First-principles data

Ru3Ge4 in C2/m | PBEsol | density of states within about 0.2 eV of the Fermi level: 0.607 states/eV per atom
chromium monosulfide in P6_3/mmc, (0001) in-plane biaxial strain of -1.2% | PBEsol+SOC | density of states within about 0.2 eV of the Fermi level: 0.723 states/eV per atom | largest spin moment on one atom: 2.264 μB | largest orbital moment on one atom, in size: 0.020 μB [measured: unstrained CrS (C2/c): ordered moment 3.4 μB (for Cr, 77 K)]
Au4AgGa in Cmmm | HSE12 (remark: doubtful: it relaxed to a cell whose proportions differ from the given one's by over 8%) | density of states within about 0.2 eV of the Fermi level: 0.251 states/eV per atom
ScPdCu3Ni in R3m, +1.5% biaxial strain in (0001), no Poisson relaxation | r2SCAN | density of states within about 0.2 eV of the Fermi level: 0.431 states/eV per atom | energy relative to the unstrained cell: 6.077 meV/atom | mean in-plane stress, positive in tension: 4.921 GPa
CaAu5Si2 in Immm, +0.5% axial strain in the [010] direction | LDA | density of states within about 0.2 eV of the Fermi level: 0.314 states/eV per atom
Hf2Rh4NiPd in Cmmm | PBEsol | density of states within about 0.2 eV of the Fermi level: 0.953 states/eV per atom
Sc2Ru4GaIn in P4/mmm | HSE06 | density of states within about 0.2 eV of the Fermi level: 0.696 states/eV per atom
RuCu3Al6 in P3m1, strained +1.2% in shear between [1-100] and [0001] | r2SCAN | density of states within about 0.2 eV of the Fermi level: 0.194 states/eV per atom | energy relative to the unstrained cell: 0.528 meV/atom | shear stress: 0.947 GPa
Sr2Ga2Bi in Cmmm, +3% biaxial strain in (001), no Poisson relaxation | r2SCAN | density of states within about 0.2 eV of the Fermi level: 0.528 states/eV per atom | mean in-plane stress, positive in tension: 2.618 GPa
L12 Fe3Ga in Pm-3m, parallel (FM) spin order | SOGGA | density of states within about 0.2 eV of the Fermi level: 0.557 states/eV per atom | mean Fermi velocity: 2.627 10⁵ m/s | spin polarisation near the Fermi level: -1.63 % | largest spin moment on one atom: 2.304 μB [measured: Fe3Ga (Fm-3m): ordered moment 2.18 μB (for Fe, 298 K, site D)]
TaZn7 in Fm-3m, under uniaxial strain of +3% in the [111] direction, other dimensions fixed | HSEsol | density of states within about 0.2 eV of the Fermi level: 0.186 states/eV per atom
NbW in Amm2 | rSCAN | density of states within about 0.2 eV of the Fermi level: 0.627 states/eV per atom
In4NPBi2 in P3m1 | WC | density of states within about 0.2 eV of the Fermi level: 0.404 states/eV per atom
cobalt monogermanide in F-43m | r2SCAN | density of states within about 0.2 eV of the Fermi level: 0.584 states/eV per atom | mean Fermi velocity: 5.206 10⁵ m/s | energy relative to the C2/m structure: 725.1 meV/atom
AuPd2In2 in I4mm | r2SCAN | density of states within about 0.2 eV of the Fermi level: 0.373 states/eV per atom
ZnIrBr6 in R-3 | BEEF-vdW | density of states within about 0.2 eV of the Fermi level: 0.688 states/eV per atom
Nb8Ag in I4/mmm | vdW-DF-C09 | density of states within about 0.2 eV of the Fermi level: 0.990 states/eV per atom
Ni6In2BiSb in P-6m2 | LDA | density of states within about 0.2 eV of the Fermi level: 0.613 states/eV per atom
TiWMn4 in F-43m | optB88-vdW | density of states within about 0.2 eV of the Fermi level: 1.587 states/eV per atom
B4N2PSb in Cm, (100) in-plane biaxial strain of -1% | r2SCAN+rVV10 | density of states within about 0.2 eV of the Fermi level: 0.114 states/eV per atom | mean in-plane stress, positive in tension: -3.963 GPa
yttrium disilicide in P6/mmm | HSE06 | density of states within about 0.2 eV of the Fermi level: 0.552 states/eV per atom | mean Fermi velocity: 7.501 10⁵ m/s
CsCl-type RhIn | HSEsol | density of states within about 0.2 eV of the Fermi level: 0.350 states/eV per atom | mean Fermi velocity: 7.609 10⁵ m/s
CuNbS3 in P21/m | rev-vdW-DF2 | density of states within about 0.2 eV of the Fermi level: 0.191 states/eV per atom
Ti2Mg5 in R-3m | r2SCAN | density of states within about 0.2 eV of the Fermi level: 0.582 states/eV per atom